Compound & Functional & Remark & Result \\
\hline
cubic CoO(100)/zircon-type HfSiO$_4$(110) heterojunction & r2SCAN+rVV10 with HSE06 band edges & - & barrier height for holes going from the film to the substrate 3.18 eV; barrier height for electrons going from the substrate to the film -0.50 eV \\
InSe(0001) [P6$_3$/mmc]/monoclinic PrNbO$_4$(22$\bar{1}$) heterojunction & r2SCAN+rVV10 with HSE06 band edges & 4f levels left out & barrier height for holes going from the film to the substrate 1.98 eV; barrier height for electrons going from the substrate to the film -2.14 eV \\
orthorhombic MgGeN$_2$(010)/cubic GaP(110) heterojunction & r2SCAN+rVV10 with HSE06 band edges & - & barrier height for holes going from the film to the substrate -1.59 eV; barrier height for electrons going from the substrate to the film 0.36 eV \\
trigonal La$_2$O$_2$S(0001)/monoclinic Y$_2$SiO$_5$(10$\bar{1}$) heterojunction & r2SCAN+rVV10 with HSE06 band edges & - & barrier height for holes going from the film to the substrate 1.52 eV; barrier height for electrons going from the substrate to the film -0.96 eV \\
Fm-3m LaP(100) on I-42d AgInTe2(001) & r2SCAN+rVV10 with HSE06 band edges & - & barrier height for holes going from the film to the substrate 0.03 eV; barrier height for electrons going from the substrate to the film -0.69 eV \\
cubic CdS(110)/β-ThCl$_4$(101) heterojunction & r2SCAN+rVV10 with HSE06 band edges & - & barrier height for holes going from the film to the substrate 1.47 eV; barrier height for electrons going from the substrate to the film -1.50 eV \\
chalcopyrite ZnSnSb$_2$(100)/tetragonal InGaSb$_2$(001) [zincblende (100)] heterojunction, fit 3 & r2SCAN+rVV10 with dielectric-dependent hybrid r2SCAN band edges & not checked against measurements & barrier height for holes going from the film to the substrate 0.01 eV; barrier height for electrons going from the substrate to the film 0.27 eV \\
rhombohedral Bi$_2$Te$_2$Se(0001)/orthorhombic Ag$_3$AsS$_4$(010) heterojunction & r2SCAN+rVV10 with HSE06 band edges & - & barrier height for holes going from the film to the substrate 0.45 eV \\
rhombohedral Ga$_2$O$_3$(0001)/cubic BN(111)B heterojunction & r2SCAN+rVV10 with HSE06 band edges & - & barrier height for holes going from the film to the substrate -4.14 eV; barrier height for electrons going from the substrate to the film -5.29 eV \\
hexagonal MoTe$_2$(0001)/trigonal Hf$_2$N$_2$S(0001) heterojunction & r2SCAN+rVV10 with HSE06 band edges & - & barrier height for holes going from the film to the substrate -0.07 eV; barrier height for electrons going from the substrate to the film -0.61 eV \\
tetragonal CuGaSe$_2$(103)/tetragonal CuInSe$_2$(103) heterojunction, fit 2 & r2SCAN+rVV10 with dielectric-dependent hybrid r2SCAN band edges & not checked against measurements & barrier height for holes going from the film to the substrate 0.08 eV; barrier height for electrons going from the substrate to the film 0.62 eV \\
orthorhombic Ag$_2$BaSnS$_4$(010)/cubic Mg$_2$Ge(111) heterojunction & r2SCAN+rVV10 with HSE06 band edges & - & barrier height for holes going from the film to the substrate -1.26 eV; barrier height for electrons going from the substrate to the film -0.37 eV \\